At the DFT-PBE level, rhombohedral Li₂PTaO₆ (space group R3) shows an energy of formation of -2.3 eV per atom.
At the DFT-PBEsol level, tetragonal Ag₂ZnO₄ (space group I4₁/a) shows an energy of formation of -0.4 eV per atom.